First-principles data

With rev-vdW-DF2, we obtain for aniline on the clean Pd(111) surface (adsorbed as the whole molecule, 0.95 per square nanometre) a closest bonding distance of adsorbate C to surface Pd of 2.19 Å.